AlCu in P3m1, #156 | PBEsol | (ρλ)_ab 10.30 10⁻¹⁶ Ω m² | out-of-plane (c-axis) ρλ product 9.451 10⁻¹⁶ Ω m²
rock-salt TiC in Fm-3m, #225, ε_biax = +2.4% in the (001) plane | rev-vdW-DF2 | (ρλ)_ab 24.40 10⁻¹⁶ Ω m² | out-of-plane (c-axis) ρλ product 25.34 10⁻¹⁶ Ω m² | strain energy 19.62 meV/atom | mean in-plane stress σ∥ (positive = tensile) 12.51 GPa
ZrTaC2 in P-6m2, #187 | r2SCAN | (ρλ)_ab 10.26 10⁻¹⁶ Ω m² | out-of-plane (c-axis) ρλ product 7.722 10⁻¹⁶ Ω m²
Zr2VCN2 in P-3m1, #164 | PBEsol (remark: doubtful) | (ρλ)_ab 12.27 10⁻¹⁶ Ω m² | out-of-plane (c-axis) ρλ product 18.20 10⁻¹⁶ Ω m² | Hill-averaged Poisson ratio 0.237 | longitudinal wave velocity of the polycrystalline aggregate 8.510 km s⁻¹ | aggregate shear-wave velocity VS 4.997 km s⁻¹ | ΘD (elastic) 742.6 K
β-Sn in I41/amd | r2SCAN | (ρλ)_ab 8.310 10⁻¹⁶ Ω m² | out-of-plane (c-axis) ρλ product 9.193 10⁻¹⁶ Ω m²
hcp Mg in P63/mmc, #194, ε_biax = +3% in the (0001) plane | PBE | (ρλ)_ab 10.01 10⁻¹⁶ Ω m² | out-of-plane (c-axis) ρλ product 9.813 10⁻¹⁶ Ω m² | mean in-plane stress σ∥ (positive = tensile) 1.837 GPa
Na2F in P-3m1 | PBEsol | (ρλ)_ab 19.23 10⁻¹⁶ Ω m²
Cu in Fm-3m, #225, ε_biax = -1.5% in the (001) plane | r2SCAN | (ρλ)_ab 6.540 10⁻¹⁶ Ω m² | out-of-plane (c-axis) ρλ product 6.435 10⁻¹⁶ Ω m² | strain energy 3.083 meV/atom | mean in-plane stress σ∥ (positive = tensile) -2.847 GPa
Nb2TaC3 in P-3m1, #164 | r2SCAN | (ρλ)_ab 8.008 10⁻¹⁶ Ω m² | out-of-plane (c-axis) ρλ product 8.528 10⁻¹⁶ Ω m² | Hill-averaged Poisson ratio 0.224 | longitudinal wave velocity of the polycrystalline aggregate 7.824 km s⁻¹ | aggregate shear-wave velocity VS 4.667 km s⁻¹ | ΘD (elastic) 687.3 K
AlB2-type TaB2 in P6/mmm | PBEsol | (ρλ)_ab 5.777 10⁻¹⁶ Ω m² | out-of-plane (c-axis) ρλ product 5.428 10⁻¹⁶ Ω m²
NiAs-type SnCu in P63/mmc, #194, uniaxial [0001] strain of +2% | PBEsol | (ρλ)_ab 8.470 10⁻¹⁶ Ω m² | out-of-plane (c-axis) ρλ product 10.16 10⁻¹⁶ Ω m² | strain energy 2.954 meV/atom | longitudinal stress in uniaxial tension (+) or compression (−) 2.478 GPa
γ-TiAl in P4/mmm, +1.5% biaxial strain in the (001) plane | r2SCAN | (ρλ)_ab 8.479 10⁻¹⁶ Ω m² | out-of-plane (c-axis) ρλ product 10.66 10⁻¹⁶ Ω m² | mean in-plane stress σ∥ (positive = tensile) 2.680 GPa
face-centered cubic Pt, ε_biax = +2.4% in the (001) plane | PBEsol | (ρλ)_ab 3.596 10⁻¹⁶ Ω m² | out-of-plane (c-axis) ρλ product 3.453 10⁻¹⁶ Ω m² | strain energy 12.14 meV/atom | mean in-plane stress σ∥ (positive = tensile) 4.821 GPa
ZrNbC in R3m, on the lattice of TiNbC | PBEsol | (ρλ)_ab 9.707 10⁻¹⁶ Ω m² | out-of-plane (c-axis) ρλ product 9.077 10⁻¹⁶ Ω m²
Y2C in R-3m, +3% biaxial strain in the (0001) plane | r2SCAN | (ρλ)_ab 21.36 10⁻¹⁶ Ω m² | out-of-plane (c-axis) ρλ product 79.33 10⁻¹⁶ Ω m² | strain energy 23.67 meV/atom | mean in-plane stress σ∥ (positive = tensile) 5.207 GPa
α-Ta, ε_biax = +0.5% in the (001) plane | PBE | (ρλ)_ab 4.197 10⁻¹⁶ Ω m² | out-of-plane (c-axis) ρλ product 4.099 10⁻¹⁶ Ω m²
alpha-NiS in P63/mmc, #194 | PBEsol | (ρλ)_ab 13.90 10⁻¹⁶ Ω m² | out-of-plane (c-axis) ρλ product 6.877 10⁻¹⁶ Ω m²
Ti2Ag in I4/mmm, -1.5% biaxial strain in the (001) plane | PBEsol | (ρλ)_ab 12.65 10⁻¹⁶ Ω m² | out-of-plane (c-axis) ρλ product 10.38 10⁻¹⁶ Ω m² | strain energy 2.032 meV/atom | mean in-plane stress σ∥ (positive = tensile) -1.234 GPa
hcp Ag in P63/mmc | revPBE | (ρλ)_ab 8.535 10⁻¹⁶ Ω m² | out-of-plane (c-axis) ρλ product 9.175 10⁻¹⁶ Ω m²
NaIn2 in P63/mmc, #194 | PBEsol | (ρλ)_ab 22.68 10⁻¹⁶ Ω m² | out-of-plane (c-axis) ρλ product 8.679 10⁻¹⁶ Ω m² | Hill-averaged Poisson ratio 0.317 | longitudinal wave velocity of the polycrystalline aggregate 2.838 km s⁻¹ | aggregate shear-wave velocity VS 1.468 km s⁻¹ | ΘD (elastic) 165.6 K
AgTi3 in I4/mmm, #139 | PBEsol | (ρλ)_ab 8.262 10⁻¹⁶ Ω m² | out-of-plane (c-axis) ρλ product 15.67 10⁻¹⁶ Ω m²
TaNbAg2 in P4/mmm | PBEsol | (ρλ)_ab 5.410 10⁻¹⁶ Ω m² | out-of-plane (c-axis) ρλ product 13.39 10⁻¹⁶ Ω m² | Hill-averaged Poisson ratio 0.392 | longitudinal wave velocity of the polycrystalline aggregate 4.319 km s⁻¹ | aggregate shear-wave velocity VS 1.820 km s⁻¹ | ΘD (elastic) 239.0 K
HfMoC in P3m1, #156 | r2SCAN | (ρλ)_ab 29.40 10⁻¹⁶ Ω m² | out-of-plane (c-axis) ρλ product 38.65 10⁻¹⁶ Ω m²
kotulskite (PdTe) in P63/mmc, #194, ε_biax = +0.75% in the (0001) plane | PBEsol | (ρλ)_ab 11.50 10⁻¹⁶ Ω m² | out-of-plane (c-axis) ρλ product 6.768 10⁻¹⁶ Ω m² | strain energy 1.372 meV/atom | mean in-plane stress σ∥ (positive = tensile) 1.348 GPa
Nb2WCN2 in P-6m2 | PBEsol | (ρλ)_ab 17.21 10⁻¹⁶ Ω m² | out-of-plane (c-axis) ρλ product 140.6 10⁻¹⁶ Ω m² | Hill-averaged Poisson ratio 0.246 | longitudinal wave velocity of the polycrystalline aggregate 7.587 km s⁻¹ | aggregate shear-wave velocity VS 4.401 km s⁻¹ | ΘD (elastic) 661.5 K
IrCuGa2 in P4/mmm, #123, fixed IrCuAl2 cell | PBEsol | (ρλ)_ab 17.50 10⁻¹⁶ Ω m² | out-of-plane (c-axis) ρλ product 8.974 10⁻¹⁶ Ω m²
L12 YIn3, ε_biax = +0.5% in the (001) plane | r2SCAN | (ρλ)_ab 11.55 10⁻¹⁶ Ω m² | out-of-plane (c-axis) ρλ product 10.34 10⁻¹⁶ Ω m² | strain energy 0.493 meV/atom | mean in-plane stress σ∥ (positive = tensile) 0.630 GPa
rock-salt ScS in Fm-3m, #225, ε_biax = +2% in the (111) plane | r2SCAN | (ρλ)_ab 9.038 10⁻¹⁶ Ω m² | out-of-plane (c-axis) ρλ product 9.004 10⁻¹⁶ Ω m² | strain energy 7.128 meV/atom | mean in-plane stress σ∥ (positive = tensile) 3.088 GPa
LaCu2 in P6/mmm, #191 | r2SCAN | (ρλ)_ab 9.925 10⁻¹⁶ Ω m² | out-of-plane (c-axis) ρλ product 15.84 10⁻¹⁶ Ω m²
CdPd in P-6m2, #187 | r2SCAN | (ρλ)_ab 9.770 10⁻¹⁶ Ω m² | out-of-plane (c-axis) ρλ product 11.39 10⁻¹⁶ Ω m²
L11 PtCu in R-3m, #166 | r2SCAN | (ρλ)_ab 6.559 10⁻¹⁶ Ω m² | out-of-plane (c-axis) ρλ product 15.27 10⁻¹⁶ Ω m²
Nb in Im-3m, #229, ε_biax = -1.5% in the (001) plane | PBE | (ρλ)_ab 3.752 10⁻¹⁶ Ω m² | out-of-plane (c-axis) ρλ product 3.868 10⁻¹⁶ Ω m²